Calculated properties

Within HSE06 hybrid DFT, Ir substituting for Zn in ZnTe (F-43m) (1 in 16) is found to have a substitution energy of 2.77 eV.
ordered La2Zn0.5Cd0.5As4 (I-42m, no. 121) was studied in r2SCAN meta-GGA, where its volume equals 24.7 Å³ per atom.
The (110) face of MnTa (Pm-3m, no. 221) (10.7 Å slab) was studied in DFT (PBEsol), where its work function equals 4.72 eV.
Within HSEsol, a lead-for-iron substitution (next to 4 Fe and 4 Si) in gupeiite (triiron silicide) (substituted fraction x = 1/24) is found to have a density of states within about 0.4 eV of the Fermi level of 0.272 states/eV per atom, a spin polarisation near the Fermi level of -20.17 %, a net spin moment of the cell of 57.65 μB and a largest spin moment on one atom of 2.926 μB.